With r2SCAN+rVV10, we obtain for the RuAsSe(111̄) surface (P2₁/c) (remark: may be polar) a surface energy of 1.52 J m-2.

With r2SCAN+rVV10, we obtain for the (001) surface of Cs3(P2O2F10)(PF6) (P-1) a surface energy of 0.15 J m-2.